HSE06 with spin–orbit coupling predicts that electrons in Ag2HgSnTe2Se2 (C2) has a maximum power factor per unit relaxation time (PF/τ) at 300 K of 2.4 ×10¹⁰ W/(m K² s), a maximum power factor per unit relaxation time (PF/τ) at 600 K of 8.4 ×10¹⁰ W/(m K² s) and a maximum power factor per unit relaxation time (PF/τ) at 900 K of 18 ×10¹⁰ W/(m K² s).

r2SCAN with spin–orbit coupling predicts that n-type conduction in scheelite-type barium tungstate has a maximum power factor per unit relaxation time (PF/τ) at 300 K of 18 ×10¹⁰ W/(m K² s), a maximum power factor per unit relaxation time (PF/τ) at 600 K of 25 ×10¹⁰ W/(m K² s) and a maximum power factor per unit relaxation time (PF/τ) at 900 K of 23 ×10¹⁰ W/(m K² s).

HSE06 with spin–orbit coupling predicts that n-type conduction in LaMgCuP2 (No. 156) has a peak thermoelectric power factor per relaxation time at 300 K for a thermopower magnitude of 100 μV/K or more of 14 ×10¹⁰ W/(m K² s).

HSE06 with spin–orbit coupling predicts that electrons in BaBiO(BO3) (Pnma) has a maximum power factor per unit relaxation time (PF/τ) at 300 K of 19 ×10¹⁰ W/(m K² s), a maximum power factor per unit relaxation time (PF/τ) at 600 K of 37 ×10¹⁰ W/(m K² s) and a maximum power factor per unit relaxation time (PF/τ) at 900 K of 48 ×10¹⁰ W/(m K² s).